Calculated properties

Within rev-vdW-DF2, the reaction SiHCl3* → SiHCl2* + Cl* on Si-terminated CoSi2(111) precovered with 3.4 acac per nm² (1.49 nm² cell, acac: acetylacetonate) (remark: the layer has a lower arrangement that the search missed; the barrier may be too high, as the path starts above the reactants' lowest state; counts from the reactant's rearranged layer; the top may be too high, as its layer is in a higher form than the reactant's; the barrier may be too low, as DFT didn't follow the whole path) is found to have a Cl-Si bond length in the transition state (breaking bond) of 2.65 angstrom, an imaginary frequency of the transition state (magnitude, rigid slab) of 152 cm-1, a q_ads(TS), net Bader charge of -0.73 e and an E_ZPE(TS) − E_ZPE(IS) of -0.07 eV.
SiHCl3(ads) → SiHCl2(ads) + Cl(ads) on Si-terminated NbSi2(10-12) at an Cl precoverage of 9.1 nm⁻² (in-plane cell area 1.53 nm²) was studied in rev-vdW-DF2 (remark: the layer has a lower arrangement that the search missed; the surface itself rearranges; counts from the reactant's rearranged layer; the top may be too high, as its layer is in a higher form than the reactant's; the search may have missed a lower arrangement of the layer; may include a further rebuilding of the surface), where its Cl-Si bond length in the transition state (breaking bond) equals 2.38 angstrom, its imaginary frequency of the transition state (magnitude, rigid slab) equals 38 cm-1, its q_ads(TS), net Bader charge equals -0.36 e and its E_ZPE(TS) − E_ZPE(IS) equals -0.02 eV.